DFT results

| compound | theory | remark | result |
|---|---|---|---|
| hexagonal LaCu2(0001)/cubic ScPd3(111) | r2SCAN+rVV10 | - | interface separation energy 3.01 J/m²; d_min (film–substrate) 2.43 Å; contact potential difference Φ(LaCu2) − Φ(ScPd3) -0.196 eV |
| fcc Au(111)/cubic BaTe(100) | r2SCAN+rVV10 | this method failed a lab check: work of separation | interface separation energy 0.974 J/m² |
| rhombohedral SrSn2As2(0001)/trigonal Ti6O(0001) | r2SCAN+rVV10 | - | interface separation energy 2.84 J/m²; d_min (film–substrate) 2.47 Å; contact potential difference Φ(SrSn2As2) − Φ(Ti6O) -0.688 eV |
| P-3m1 HfS2(0001) on P4/nmm SnO(001) | r2SCAN+rVV10 | - | interface separation energy 0.233 J/m²; d_min (film–substrate) 3.67 Å; interface dipole 0.911 eV |
| Pnma GeS(001) on I4/mmm Ba4Sb2O(001) | r2SCAN+rVV10 | - | interface separation energy 0.777 J/m²; d_min (film–substrate) 2.64 Å; interface dipole 0.254 eV |
| orthorhombic Ni3B(010)/cubic GaN(110) | r2SCAN+rVV10 | this method failed a lab check: work of separation | interface separation energy 3.21 J/m² |
| orthorhombic ScAlN2(100) [wurtzite (11-20)]/tetragonal LuVO4(110) | r2SCAN+rVV10 | - | interface separation energy 1.53 J/m²; d_min (film–substrate) 1.80 Å; interface dipole 0.390 eV |
| rhombohedral La4Ti3O12(0001)/tetragonal SnO2(101) | r2SCAN+rVV10 | - | interface separation energy 1.25 J/m²; d_min (film–substrate) 2.05 Å; interface dipole -1.55 eV |